Computed values

According to r2SCAN+D3(BJ), a V_Te (q = 0) center (next to 1 Nb and 2 W) in a sheet of NbWTe4 (36-atom simulation cell) has an electron work function of 5.08 eV.

According to DFT (PBEsol), the (10-10) surface plane of TiNbN2 in P-3m1, no. 164 (5.0-Å-thick slab) has an electron work function of 4.11 eV.

At the DFT (PBE) level, a (110) film of CoFe (ca. 8 Å thick, outermost cobalt exchanged for nickel) shows an electron work function of 4.68 eV.

According to r2SCAN+rVV10, the (10-10) surface plane of Al3Ni2Co in P-3m1, no. 164 (10.5-Å-thick slab) has an electron work function of 4.52 eV.

According to DFT (PBEsol), the (010) surface plane of ordered Mg0.5Zn0.5O in Cmmm, no. 65 (3.9-Å-thick slab) has an electron work function of 4.40 eV.

At the DFT (LDA) level, the (010) surface plane of SnPb4Se5 in R-3m, no. 166 (6.4-Å-thick slab) shows an electron work function of 4.34 eV.

According to DFT (r2SCAN), the (010) surface plane of NiCoHfSi2 in C2/m, no. 12 (5.5-Å-thick slab) has an electron work function of 4.65 eV.

According to DFT (PBEsol), the (010) surface of BaSrRh4Ge4 in C2/m (4.2 Å film) has an electron work function of 3.81 eV.

At the DFT (PBEsol) level, the (110) surface plane of WHf in Pm-3m, no. 221 (11.6-Å-thick slab) shows an electron work function of 4.41 eV.

According to DFT (PBE), the (100) surface plane of VO2(B) (5.7-Å-thick slab) has an electron work function of 5.09 eV. Experiment gives VO2 (P21/c) a work function of 4.81 eV.

At the DFT (PBE) level, the (010) surface plane of Nb2TaCN2 in Imm2, no. 44 (4.4-Å-thick slab) shows an electron work function of 2.89 eV.

According to DFT (LDA), the (0001) surface plane of Sn2Mo in P6222, no. 180 (12.3-Å-thick slab) has an electron work function of 4.47 eV.

According to DFT (PBEsol), the (010) surface plane of ordered Zr0.5Ti0.5Ge in Amm2, no. 38 (5.8-Å-thick slab) has an electron work function of 4.01 eV.

According to DFT (PBE), the (001) surface plane of Ta4N5 in I4/m, no. 87 (6.4-Å-thick slab) has an electron work function of 2.84 eV.

At the DFT (PBEsol) level, the (001) surface plane of r-Al2Ti (12.1-Å-thick slab) shows an electron work function of 4.34 eV.

At the DFT (LDA) level, the (001) surface plane of ScGe in Cmcm, no. 63 (9.3-Å-thick slab) shows an electron work function of 3.71 eV.

According to PBE+D3(BJ), a sheet of Fe2AsCl in P4mm, no. 99 (3 layers thick) (remark: doubtful) has an electron work function of 5.18 eV.

According to DFT (PBE), the (100) surface plane of Co2CaP2 in I4/mmm, no. 139 (3.9-Å-thick slab) has an electron work function of 4.51 eV.

According to DFT (LDA), the (001) surface plane of Mo2WNb2 in C2/m, no. 12 (8.2-Å-thick slab) has an electron work function of 3.77 eV.

At the DFT (PBEsol) level, a (110) film of TiCo (ca. 12 Å thick, outermost titanium exchanged for platinum) shows an electron work function of 5.02 eV.

According to DFT (PBE), the (100) surface plane of C54 TiGe2 (4.9-Å-thick slab) has an electron work function of 4.46 eV.

At the DFT (r2SCAN) level, the (001) surface of Nb in Im-3m (16.5 Å film) shows an electron work function of 3.51 eV. In the lab, the (001) surface of Nb (Im-3m) shows a work function of 4.02 eV (bcc, single crystal, (001) face).

At the DFT (LDA) level, the (110) surface plane of Ti2CN in P4/mmm, no. 123 (10.6-Å-thick slab) shows an electron work function of 3.81 eV.

At the PBE+D3(BJ) level, the (0001) surface plane of rhombohedral Sb in R-3m, no. 166 (7.4-Å-thick slab) shows an electron work function of 4.28 eV. In the lab, Sb (rhombohedral, R-3m) shows a work function of 4.6 eV.

At the DFT (r2SCAN) level, the (001) surface plane of B20 NiSi (9.0-Å-thick slab) shows an electron work function of 4.81 eV. Measurements on NiSi (Pnma) find a work function of 4.82 eV.

At the DFT (PBE) level, the (010) surface plane of NiPdGeSi in Pmc21, no. 26 (12.1-Å-thick slab) shows an electron work function of 4.26 eV.

According to PW91, the (110) surface plane of TaAs in I41md, no. 109 (6.1-Å-thick slab) has an electron work function of 4.11 eV.

At the DFT (PBE) level, the (11-20) surface plane of MoP in P-6m2, no. 187 (4.9-Å-thick slab) shows an electron work function of 4.75 eV.

At the PBEsol+D3(BJ) level, a (0001) film of Ag (ca. 7 Å thick, outermost silver exchanged for indium) shows an electron work function of 3.87 eV.

At the revPBE+SOC level, the (100) surface of Al3Sn in I4/mmm (6.4 Å film) shows an electron work function of 4.12 eV.

According to DFT (PBEsol), the (101) surface plane of Fe2SrAs2 in I4/mmm, no. 139 (11.3-Å-thick slab) (remark: doubtful) has an electron work function of 4.40 eV.

At the DFT (PBE) level, the (11-20) surface plane of MoTiC in P3m1, no. 156 (6.0-Å-thick slab) shows an electron work function of 3.52 eV.